DFT results

Tetrakis(dimethylamido)hafnium adsorbed on a full inhibitor layer of bis(dimethylamino)dimethylsilane (bound by SiMe2(NMe2)2 + H* → SiC4H12N* + C2H7N; 2.0 per nm²), less one molecule per cell, on amorphous MoO3 with 4.1 OH per nm² (a model of molybdenum's native oxide) (1.46 nm² cell) was studied in transition-state theory on r2SCAN+rVV10 (remark: not checked against measurements; one patch of a glass that a learned potential made; with estimated vibrations), where its Arrhenius activation energy of molecular desorption at 250 °C equals 1.98 eV, its log10(ν_des / s⁻¹) for desorption of the intact molecule at 250 °C equals 20.4, its decadic logarithm of the molecular desorption rate constant in s⁻¹ at 150 °C equals -3.2, its decadic logarithm of the molecular desorption rate constant in s⁻¹ at 250 °C equals 1.3 and its decadic logarithm of the molecular desorption rate constant in s⁻¹ at 350 °C equals 4.4.
Within rev-vdW-DF2//r2SCAN+rVV10, tricarbonyl(trimethylenemethane)ruthenium adsorbed on a full inhibitor layer of butyltrihydroxysilane (bound by Si(nBu)(OH)3 → SiC4H11O3* + ½ H2; 5.4 per nm²), less one molecule per cell, on clean copper (111) surface (slab cell with a surface area of 1.48 nm²) (remark: not checked against measurements; the reference layer relaxed to a lower form) is found to have an energy change on adsorption of the intact molecule (negative if bound) of -0.33 eV.
Within rev-vdW-DF2//r2SCAN+rVV10, (2,4-dimethylpentadienyl)(ethylcyclopentadienyl)ruthenium adsorbed on clean cobalt (0001) surface (slab cell with a surface area of 0.84 nm²) (remark: this method missed its lab check on desorption; a lower, reacted state exists) is found to have an energy change on adsorption of the intact molecule (negative if bound) of -1.00 eV.
The reaction Ru(dmbd)(CO)3 → Ru(dmbd)(CO)2* + CO (Ru(dmbd)(CO)3 = tricarbonyl(2,3-dimethylbutadiene)ruthenium) on Si(100)-(2×1) with one Si–OH and one Si–H per dimer and all Si–OH sites along the same edge of the row (lateral cell area 1.18 nm², under 10 Pa of gas) was studied in transition-state theory on ωB97M-V//r2SCAN+rVV10 (remark: not checked against measurements; with estimated vibrations), where its activation energy from the local Arrhenius slope for gaseous product desorption at 250 °C equals 0.05 eV and its log10 of the first-order rate constant for desorption of the gaseous product in s⁻¹ at 250 °C equals 12.9.
Within HSE06-D3(BJ)//r2SCAN+rVV10, tetrakis(ethylmethylamido)hafnium adsorbed on amorphous HfO2 surface with 6.7 F atoms per nm² (slab cell with a surface area of 1.19 nm²) (remark: not checked against measurements; crowded by its periodic images; one patch of a glass that a learned potential made; the slab has a lower form) is found to have an energy change on adsorption of the intact molecule (negative if bound) of -2.94 eV.
Within transition-state theory on r2SCAN+rVV10, the reaction O-H* + MoO2Cl2 → O-MoO2Cl* + HCl at a full inhibitor layer of (dimethylamino)dimethyl(octyl)silane (bound by SiMe2(nOct)(NMe2) + H* → SiC10H23* + C2H7N; 2.8 per nm²) on amorphous SiO2 surface with an OH density of 4.1 nm⁻² (lateral cell area 1.45 nm², under 10 Pa of gas) (remark: not checked against measurements; an unconfirmed saddle; one patch of a glass that a learned potential made; the slab has a lower form; with estimated vibrations) is found to have an Arrhenius activation energy at 400 °C, relative to the adsorbed state of 2.05 eV, a log10 of the prefactor of the reaction from the adsorbed state in s⁻¹ at 400 °C of 12.4, a common logarithm of the forward reaction rate coefficient (per second, from the adsorbed state) at 400 °C of -3.0, a log10 of the rate constant of the reverse reaction in s⁻¹ at 400 °C of 9.3 and a log10 of the reactive sticking coefficient at 400 °C of -15.4.
Within transition-state theory on r2SCAN+rVV10 (no better than guessing on published processes), the initial uptake of MoOCl4 with no inhibitor on bare Ru(10-10) versus amorphous SiO2 with 4.1 OH per nm² (precursor at 10 Pa) (remark: this method missed its lab check on sticking probabilities; first steps on ideal surfaces, not a film's selectivity; one patch of a glass that a learned potential made; the slab has a lower form; this approach missed its lab check on selectivity; uptake on Ru(10-10) may be too high) is found to have a log10 of the ratio of the uptake rate on Ru(10-10) to that on SiO2 at 250 °C of 1.2, a log10 of the ratio of the uptake rate on Ru(10-10) to that on SiO2 at 400 °C of 1.8 and a log10 of the ratio of the uptake rate on Ru(10-10) to that on SiO2 at 550 °C of 2.3.
The reaction [C6H12BO2]* + MoCl5 → Cl* + [C6H12BO2]MoCl4* at a full inhibitor layer of pinacolborane (bound by HBpin → BC6H12O2* + ½ H2; 2.6 per nm²) on clean molybdenum (110) surface (slab cell with a surface area of 1.54 nm²) was studied in rev-vdW-DF2//r2SCAN+rVV10 (remark: not checked against measurements; its electronic state is in doubt), where its ΔE_r for forming the adsorbed products from the non-interacting reactants equals -2.60 eV.
Within r2SCAN+rVV10, the reaction WCl4* + H2 → WHCl3* + HCl on Cu2O(100) with 5.6 bridging OH per nm² (a model of copper's native oxide), carrying the product of O-H* + WCl5 → O-WCl4* + HCl (1.43 nm² cell) is found to have a bond distance of the new W-H bond in the final state of 1.69 angstrom.
The reaction O-H* + MoO2Br2 → O-MoOBr2(OH)* on non-crystalline RuO2 skin on Ru(0001) carrying 3.8 OH groups per nm² (native oxide of ruthenium, modelled) (slab cell with a surface area of 1.57 nm²) was studied in rev-vdW-DF2//r2SCAN+rVV10 (remark: r2SCAN+rVV10 missed its lab check on barriers; a structure isn't fully relaxed; its electronic state is in doubt; one patch of a glass that a learned potential made; other bonds change too), where its ΔE_TS (vs. separated reactants) equals -0.78 eV.
The reaction Ta(NtBu)(NMe2)3 → C10H26N4Ta* + H* (by C-H scission; Ta(NtBu)(NMe2)3 = (tert-butylimido)tris(dimethylamido)tantalum) at a full inhibitor layer of butanethiol (bound by BuSH → C4H9S* + ½ H2; 5.7 per nm²), less one molecule per cell, on clean ruthenium (0001) surface (slab cell with a surface area of 1.57 nm²) was studied in r2SCAN+rVV10 (remark: an unconfirmed saddle), where its transition-state C–H distance (reacting atoms) equals 1.73 angstrom, its transition-state H–Ru distance (reacting atoms) equals 1.67 angstrom and its transition-state C–Ru distance (reacting atoms) equals 2.45 angstrom.
Within transition-state theory on optB88-vdW//r2SCAN+rVV10, H2 adsorbed on amorphous Ta2O5 with 4.7 OH per nm², carrying the product of O-H* + Ru(acac)2(CO)2 → O-Ru(acac)(CO)2* + Hacac (lateral cell area 1.27 nm², under 10 Pa of gas) (remark: not checked against measurements; one patch of a glass that a learned potential made; the precursor's own reaction is doubtful; the reference surface relaxed to a lower form; the slab has a lower form) is found to have a common logarithm of the fraction of sites occupied by the intact molecule at equilibrium at 250 °C, disregarding reactions of -7.0.
The reaction O-H* + Ru(dmbd)(CO)3 → O-Ru(CO)3(dmbd·H)* (Ru(dmbd)(CO)3 = tricarbonyl(2,3-dimethylbutadiene)ruthenium) on TiN(111), with a full layer of O in the places of the next N, and H on one O in three (0.93 nm² cell) was studied in r2SCAN+rVV10, where its bond distance of the new H-C bond in the final state equals 1.12 angstrom and its bond distance of the new Ru-O bond in the final state equals 2.21 angstrom.
Within r2SCAN+rVV10, the reaction [C6H5N]H* + HfCl4 → [C6H5N]HfCl3* + HCl at a full inhibitor layer of aniline (bound by aniline → C6H6N* + ½ H2; 2.4 per nm²) on clean tantalum (110) surface (slab cell with a surface area of 1.23 nm²) (remark: not checked against measurements) is found to have a ΔE_TS (vs. separated reactants) of 0.27 eV, an E_TS − E_IS, with the adsorbed state as initial state (IS) of 1.28 eV and a reaction energy between isolated reactants and isolated products of -0.34 eV.
Within transition-state theory on rev-vdW-DF2//r2SCAN+rVV10, H2 adsorbed on AlN(0001), with NH2 on three in four of the top Al atoms and NH3 on the rest, carrying the product of N-H* + Ru(EtCp)(dmpd) → N-Ru(EtCp)* + Hdmpd (slab cell with a surface area of 1.00 nm²) (remark: not checked against measurements; the polar slab has an unscreened field; the precursor's own reaction is doubtful) is found to have an Arrhenius activation energy of molecular desorption at 250 °C of 0.04 eV, a decadic logarithm of the molecular desorption rate constant in s⁻¹ at 150 °C of 11.5, a decadic logarithm of the molecular desorption rate constant in s⁻¹ at 250 °C of 11.6, a decadic logarithm of the molecular desorption rate constant in s⁻¹ at 350 °C of 11.6 and a decadic logarithm of the molecular desorption rate constant in s⁻¹ at 450 °C of 11.7.
Within transition-state theory on optB88-vdW//r2SCAN+rVV10, the reaction [C4H9O3P]H* + MoO2Cl2 → [C4H9O3P]MoO2Cl* + HCl at a full inhibitor layer of butylphosphonic acid (bound by BuPO3H2 + OH* → PC4H10O3* + H2O; 1.4 per nm²) on amorphous WO3, OH coverage 4.1 nm⁻² (native WOx model) (lateral cell area 1.46 nm², under 10 Pa of gas) (remark: not checked against measurements; one patch of a glass that a learned potential made; with estimated vibrations) is found to have a log10 of the net rate per site in s⁻¹ at 250 °C, for this reaction in the absence of competing ones of 1.3, a log10 of the net rate per site in s⁻¹ at 400 °C, for this reaction in the absence of competing ones of 0.8 and a log10 of the net rate per site in s⁻¹ at 550 °C, for this reaction in the absence of competing ones of 0.5.
The reaction Ru(C6H6)(chd) → Ru(C6H6)* + chd (Ru(C6H6)(chd) = (benzene)(1,3-cyclohexadiene)ruthenium) on hydroxylated monoclinic ZrO2 (-111) surface with a bridging OH density of 4.5 nm⁻² (slab cell with a surface area of 1.33 nm²) was studied in rev-vdW-DF2//r2SCAN+rVV10 (remark: r2SCAN+rVV10 missed its lab check on barriers; a lower path may exist), where its E_TS − E_IS, with the adsorbed state as initial state (IS) equals 2.18 eV and its ΔE_TS (vs. separated reactants) equals 1.40 eV.
The reaction O-H* + HfCl4 → O-HfCl3* + HCl at a full inhibitor layer of aniline (bound by aniline + OH* → C6H6N* + H2O; 3.3 per nm²), less one molecule per cell, on La2O3(0001) (hexagonal, hydroxylated, 10.0 OH/nm²) (lateral cell area 1.20 nm², under 10 Pa of gas) was studied in transition-state theory on ωB97M-V//r2SCAN+rVV10 (remark: not checked against measurements; from a constrained structure, not a true saddle; the slab has a lower form; the surface has many forms, and lower ones may exist; the true top may be higher; with estimated vibrations), where its log10 of the net rate per site in s⁻¹ at 150 °C, for this reaction in the absence of competing ones equals 4.2, its log10 of the net rate per site in s⁻¹ at 250 °C, for this reaction in the absence of competing ones equals 4.1 and its log10 of the net rate per site in s⁻¹ at 350 °C, for this reaction in the absence of competing ones equals 4.1.
Tricarbonyl(2,3-dimethylbutadiene)ruthenium adsorbed on amorphous Al2O3 surface with 7.2 F atoms per nm² (slab cell with a surface area of 1.11 nm²) was studied in transition-state theory on ωB97M-V//r2SCAN+rVV10 (remark: not checked against measurements; one patch of a glass that a learned potential made; the slab has a lower form), where its Arrhenius activation energy of molecular desorption at 250 °C equals 1.05 eV, its decadic logarithm of the molecular desorption rate constant in s⁻¹ at 150 °C equals 6.0, its decadic logarithm of the molecular desorption rate constant in s⁻¹ at 250 °C equals 8.4, its decadic logarithm of the molecular desorption rate constant in s⁻¹ at 350 °C equals 10.0 and its decadic logarithm of the molecular desorption rate constant in s⁻¹ at 450 °C equals 11.2.
Mo(C6H6)2 adsorbed on a full inhibitor layer of acetylacetone (enol) (bound by Hacac + NH2* → C5H7O2* + NH3; 3.4 per nm²), less one molecule per cell, on a-Si3N4 slab terminated by NH2 (4.3 nm⁻²) and NH (4.3 nm⁻²) (slab cell with a surface area of 1.16 nm²) was studied in HSE06-D3(BJ)//r2SCAN+rVV10 (remark: not checked against measurements; a structure isn't fully relaxed; one patch of a glass that a learned potential made; the slab has a lower form), where its energy change on adsorption of the intact molecule (negative if bound) equals -0.72 eV.
Within transition-state theory on rev-vdW-DF2//r2SCAN+rVV10, the reaction Ru(acac)2* + H2 → RuH(acac)* + Hacac on amorphous TiO2 with 4.1 OH per nm², carrying the product of O-H* + Ru(acac)3 → O-Ru(acac)2* + Hacac (1.46 nm² cell, gas at 10 Pa) (remark: not checked against measurements; one patch of a glass that a learned potential made; the precursor's own reaction is doubtful; the saddle covers only part of the step) is found to have a log10 of the net rate per site in s⁻¹ at 150 °C, for this reaction in the absence of competing ones of -14.4, a log10 of the net rate per site in s⁻¹ at 250 °C, for this reaction in the absence of competing ones of -11.0, a log10 of the net rate per site in s⁻¹ at 350 °C, for this reaction in the absence of competing ones of -8.7 and a log10 of the net rate per site in s⁻¹ at 450 °C, for this reaction in the absence of competing ones of -7.0.
MoCl5 adsorbed on a full inhibitor layer of (dimethylamino)trimethylsilane (bound by SiMe3(NMe2) → SiC5H14N* + ½ H2; 1.9 per nm²), less one molecule per cell, on uncovered cubic TaN(100) in a distorted form (slab cell with a surface area of 1.54 nm²) was studied in transition-state theory on rev-vdW-DF2//r2SCAN+rVV10 (remark: not checked against measurements; its electronic state is in doubt; the ideal slab's distortion is peculiar to this cell; with estimated vibrations), where its Arrhenius activation energy of molecular desorption at 400 °C equals 6.83 eV, its decadic logarithm of the molecular desorption rate constant in s⁻¹ at 250 °C equals -46.2, its decadic logarithm of the molecular desorption rate constant in s⁻¹ at 400 °C equals -31.5 and its decadic logarithm of the molecular desorption rate constant in s⁻¹ at 550 °C equals -22.2.
Within optB88-vdW//r2SCAN+rVV10, the reaction Mo(cht)(CO)3 → Mo(cht)(CO)2* + CO* (Mo(cht)(CO)3 = tricarbonyl(cycloheptatriene)molybdenum) at a full inhibitor layer of aniline (bound by aniline → C6H6N* + ½ H2; 2.7 per nm²) on bare W(110) (1.48 nm² cell) (remark: not checked against measurements; from a constrained structure, not a true saddle) is found to have a ΔE_TS (vs. separated reactants) of -0.55 eV and a ΔE‡ shift of the TS level by the inhibitor (inhibited − uninhibited, best site on each) of 4.27 eV.